formula & symmetry & theory & calculated band gap [eV] \\
\hline
monoclinic Ba₈Pt₃Pd₂ & No. 12 & HISS & 0.00 \\